Simulation summary

A15 Mo3Ge, with the lattice vectors of Mo3Si by DFT-PBE => density of states within about 0.2 eV of the Fermi level 0.523 states/eV per atom
MnAsP4 in Pna21 by DFT-PBE => formation energy 0.01 eV per atom
ordered TlCl0.5Br0.5 in P4/mmm by DFT (LDA) => volume 27.2 Å³ per atom
WMoTe2S2, ultrathin sheet by DFT-PBE => density of states within about 0.2 eV of the Fermi level 0.332 states/eV per atom
Cs5RbBr6 in P2/m, with the lattice vectors of Cs5RbI6 by hybrid DFT (HSE06) => calculated smallest direct gap 4.790 eV
ScTaO4 in Pc, +1% biaxial strain in the (010) plane by SevenNet-0 (machine-learned potential) => energy relative to the unstrained cell 1.148 meV/atom, mean in-plane stress, positive in tension 1.548 GPa
SrMnTiSe4 in Imma, (001) in-plane biaxial strain of -3% by DFT-PBEsol => density of states within about 0.4 eV of the Fermi level 0.260 states/eV per atom, spin polarisation near the Fermi level 40.75 %, largest spin moment on one atom 4.057 μB, energy relative to the unstrained cell 10.94 meV/atom, mean in-plane stress, positive in tension -2.364 GPa
BaCuPbO4 in I4mm, (100) in-plane biaxial strain of +1.5% by DFT-PBEsol => lattice constant c 12.76 Å, density 8.022 g/cm³, mean distance to the nearest neighbour 2.109 Å, shortest distance from Ba to its first shell of neighbours 2.582 Å, longest distance from Ba to its first shell of neighbours 2.832 Å
SnSSe, ultrathin sheet, uniaxial Δa/a0 = +2.4% at fixed transverse dimensions, with a the shortest lattice vector by optB88-vdW (remark: doubtful) => ionization potential 6.96 eV
LiFeF4 in I41/amd by DFT-PBE (remark: not the ground state; doubtful) => hole mass (harmonic mean over directions) 2.979 m_e
Fe3Ni in Pm-3m, on the lattice of Fe3Pd by WC => density of states within about 0.2 eV of the Fermi level 1.281 states/eV per atom, mean Fermi velocity 2.698 10⁵ m/s, spin polarisation near the Fermi level -73.36 %, largest spin moment on one atom 2.739 μB
TaMoS4, sheet, +1.6% biaxial strain in its plane by optB86b-vdW => work function 6.13 eV